DFT results

compound, space group, case, method, result
trigonal Sn5InAu3Ni3, P3m1, -, HSE06, density of states within about 0.4 eV of the Fermi energy 0.346 states/eV per atom
tetragonal Sn2Ba3, P4_32_12, "(100) surface, d_slab = 13.1 Å", vdW-DF3-opt1, WF 2.85 eV
monoclinic Co2WTiSi4, P2/m, -, EV93, density of states within about 0.4 eV of the Fermi energy 0.608 states/eV per atom; maximum local spin moment 0.001 μ_B
NbIr, P4/mmm, "Cd substituting for Nb, 1 in 16", PBEsol+DMFT, maximum dynamically screened moment of a d shell in the paramagnetic state 0.151 μ_B; instantaneous d-shell moment (maximum over sites) 1.720 μ_B